| Formula | Space group | Functional | Average distance from As to its 3 nearest neighbors [Å] |
|---|---|---|---|
| BaGe7As10P2 | P-1 | r2SCAN meta-GGA | 2.459 |
| Cs2Ga2As2O | C2/m | r2SCAN meta-GGA | 2.534 |